We ran PBEsol, with independent particles on La2InN [Cmcm] (gap: HSE06, wavelength: 193, period: 100, width: 30, height: 150) and found that its film's refractive index n at 193 nm is 1.28 and its film's extinction coefficient k at 193 nm is 1.64.
We ran r2SCAN, with independent particles on B2 CoAl [Pm-3m] (gap: HSE06, wavelength: 193, period: 100, width: 30, height: 150) and found that its film's refractive index n at 193 nm is 2.65 and its film's extinction coefficient k at 193 nm is 2.11.
We ran r2SCAN+rVV10, with independent particles on GaSnSb [I4mm] (gap: HSE06, wavelength: 193, period: 100, width: 30, height: 300) and found that its film's refractive index n at 193 nm is 0.43 and its film's extinction coefficient k at 193 nm is 2.24.
We ran r2SCAN, with independent particles on Ti6MoCo5 [Immm, no. 71] (gap: HSE06, wavelength: 193, period: 100, width: 30, height: 300) and found that its film's refractive index n at 193 nm is 0.89 and its film's extinction coefficient k at 193 nm is 2.34.